Crystal & Space group & Theory & Remark & E_f [eV/atom] \\
\hline
Pb2ZrSnO6 & #25 & DFT-PBE & - & -1.90 \\
Pb5HgS6 & #187 & DFT-PBE & doubtful: it includes the strain energy of another functional's geometry & -0.37 \\
MgCd2Zn3O6 & #8 & DFT-PBEsol & - & -1.50 \\
Gd2RuNi2B6 & #65 & PBE+U & - & -0.49 \\